Calculated properties

reaction Rh(MeCp)(chd)* + O* → Rh(MeCp)* + cyclo[CH(O)CH2CH2CHCHCH]* on Rh(111) precovered with 7.6 O per nm², 1.57 nm² cell, chd: 1,3-cyclohexadiene / r²SCAN+rVV10//rev-vdW-DF2 (remark: the same calculation in rev-vdW-DF2 missed its lab check on clean surfaces' barriers; includes a transfer of charge that depends on the cell, and is probably overstated; the layer has a lower arrangement that the search missed; the layer rearranges into a higher form than its reference, and a lower one may exist; the search may have missed a lower arrangement of the layer; the path may rise further; only an estimate, as no saddle converged; the slab's lower magnetic state isn't used) / activation energy relative to the separately adsorbed reactants: 1.34 eV
step MoI4* + Al* → MoI3* + AlI* on Mo(110) with a preadsorbed Al coverage of 14.3 nm⁻², supercell area of 1.12 nm² / RPBE//rev-vdW-DF2 / activation energy relative to the separately adsorbed reactants: 0.54 eV
reaction IrCp(CO)2* + O* → Ir(cyclo[CCHCHCHCH])(CO)2* + OH* on Ir(111) precovered with 7.4 O per nm², supercell area of 1.61 nm² / rev-vdW-DF2 (remark: this method missed its lab check on clean surfaces' barriers) / activation energy relative to the separately adsorbed reactants: 1.80 eV